Simulation summary

crystal	symmetry	system	theory	remark	result
TiPtAu	I4mm	(110) slab, 4.7 Å thin film	DFT-PBEsol	-	work function 4.71 eV
zirconium diiodide (ZrI2)	-	substitutional S on the I site (site 1 of 2) in a sheet, substitution level 1/24	DFT-HSE06	-	theoretical largest gap near EF 0.654 eV; theoretical E_LUMO − E_HOMO 0.654 eV; total spin moment per cell 1 Bohr magnetons; maximum atom-resolved spin moment 0.542 Bohr magnetons
In2Ga3P4As	Cm	-	HISS+SOC	-	theoretical min. direct gap 2.013 eV
Zr4AsN2S	P-6m2	neutral Zr vacancy (site 1 of 2), 32-atom supercell	DFT-r2SCAN	-	average displacement of first-nearest-neighbor atoms away from the defect site 0.084 Å; maximum host-atom displacement 0.108 Å
PdRuF6	R-3	(10-10) slab, 7.2 Å thin film	DFT-PBEsol	doubtful	density of states within about 0.2 eV of the Fermi energy 0.483 states/eV per atom; spin polarisation near the Fermi level -58.90 %; maximum atom-resolved spin moment 1.546 Bohr magnetons
In7Al	Fm-3m	neutral In vacancy (next to 2 Al and 10 In), supercell size: 32 atoms, chemical potential limit: Al-rich	MS1	doubtful: it includes the strain energy of another functional's geometry	ΔEf 0.19 eV
IrCo	P-6m2	(11-20) surface, 6.6 Å film	DFT-HSE06	doubtful: it includes the strain energy of another functional's geometry	surface formation energy 2.00 J m⁻²
chrome carbide (Cr3C2)	R-3c	(0001) slab, 4.5 Å thin film	DFT-PBEsol	-	⟨dNN⟩ 1.864 Å; height difference between the highest and lowest nuclei in the film 4.101 Å; shortest interatomic distance d_min 1.853 Å
La3CBi	Pm-3m	-	DFT-PBEsol	-	density of states within about 0.4 eV of the Fermi energy 0.745 states/eV per atom; Hill-averaged shear modulus GH 39.79 GPa; isotropic Young's modulus in the Voigt–Reuss–Hill (VRH) scheme 99.41 GPa; elastic modulus C11 135.2 GPa; elastic modulus C12 31.48 GPa; elastic modulus C44 33.28 GPa
2H-tantalum diselenide	P6_3/mmc	-	DFT (LDA)	-	density of states within about 0.4 eV of the Fermi energy 0.672 states/eV per atom
Ba2Ru7O18	P-1	Al substituting for O (site 3 of 9), 1 in 18	r2SCAN+rVV10	doubtful: it includes the strain energy of another functional's geometry	substitution energy E_sub -0.02 eV
RuCo2Al	Fm-3m	-	DFT-PBEsol	-	cell volume per atom 12.0 Å3/atom
Hf3GeN2	P63/mmc	neutral Hf interstitial, 48-atom cell, from the pure elements	MACE-MPA-0 (machine-learned potential)	-	ΔEf 2.18 eV
AgGaSTe	Cc	In substituting for Ga, 1 in 8	vdW-DF3-opt2	doubtful: it includes the strain energy of another functional's geometry	substitution energy E_sub 0.19 eV
RbMg4Sb3	R-3m	neutral Sb vacancy (8-fold site), 32-atom cell	DFT-r2SCAN	-	average displacement of first-nearest-neighbor atoms away from the defect site -0.085 Å; maximum host-atom displacement 0.164 Å
MgCoGa2	P2_1/c	(010) slab, 7.1 Å thin film	DFT-r2SCAN	-	⟨dNN⟩ 2.416 Å; height difference between the highest and lowest nuclei in the film 6.828 Å; shortest interatomic distance d_min 2.273 Å
Ni3Au4	I4/mmm	Ga substituting for Au (13-fold site), 1 in 20	r2SCAN+rVV10	doubtful	spin polarisation near the Fermi level -3.46 %
gamma-lead tetragermanate	-	neutral O vacancy (site 5 of 5), 28-atom supercell	DFT-HSE06	-	theoretical largest gap near EF 3.636 eV; theoretical E_LUMO − E_HOMO 3.636 eV
In5Al	Cmmm	(100) slab, 10.1 Å thin film	r2SCAN+SOC	-	surface formation energy 0.31 J m⁻²
Pb4SeTe3	C2/m	neutral Te vacancy (site 1 of 3), 48-atom supercell	DFT-HSE06	-	theoretical E_LUMO − E_HOMO 0.363 eV
Mg2CdZn2Se5	Imm2	(100) slab, 8.2 Å thin film	DFT-PBEsol	-	electron affinity 3.85 eV
Zr4NbC5	R-3m	-	PBEsol+DMFT	-	largest screened d-shell local moment in the paramagnetic phase 0.072 Bohr magnetons; maximum instantaneous local moment of a d shell 1.645 Bohr magnetons
Ta2VO6	C2/m	substitutional Cl on the O site (next to 1 Ta), substitution level 1/24	DFT-r2SCAN	doubtful: the cells may be in different spin or electronic states, so their differences needn't come from the stated change	total spin moment per cell 11 Bohr magnetons
Cu8Ti2Pt	C2/m	-	DFT-r2SCAN	-	mean separation ⟨d⟩ between titanium and its 12 closest neighbors 2.635 Å; mean separation ⟨d⟩ between platinum and its 12 closest neighbors 2.618 Å